Crystal, Space group, Case, Method, Result
NbIr3, Pm-3m, "(311) surface, 5.9 Å film", r2SCAN meta-GGA, density of states within about 0.2 eV of the Fermi level 1.063 states/eV per atom
intermetallic AuCu₂Sn₄, -, "(0001) film, thickness ≈ 9 Å, indices referred to the ordered cell, Pb substituted for the outermost Sn", LDA+SOC, density of states within about 0.2 eV of the Fermi level 0.522 states/eV per atom
intermetallic MgTi₅, "P6̄m2, #187", -, r2SCAN+rVV10, density of states within about 0.2 eV of the Fermi level 0.866 states/eV per atom
francium tungsten bromide (Fr₂WBr₆), "Fm3̄m, #225", "(111) facet, 6.2 Å thick film", r2SCAN meta-GGA, density of states within about 0.2 eV of the Fermi level 1.558 states/eV per atom
intermetallic CoCu₈, "I4/mmm, #139", -, GGA-PBEsol, density of states within about 0.2 eV of the Fermi level 0.712 states/eV per atom; spin polarisation near the Fermi level -55.00 %; largest spin moment on one atom 1.137 μB
Ta3Ru4Al, R-3m, "(11-20) surface, 10.9 Å film", optB88-vdW, density of states within about 0.2 eV of the Fermi level 0.558 states/eV per atom
intermetallic ScPdAu₄, -, "(010) film, thickness ≈ 9 Å, indices referred to the ordered cell, Zn substituted for the outermost Au", r2SCAN meta-GGA, density of states within about 0.2 eV of the Fermi level 0.488 states/eV per atom
Ti3VCN3, R3m, "(11-20) surface, 7.4 Å film", HSEsol, density of states within about 0.2 eV of the Fermi level 0.305 states/eV per atom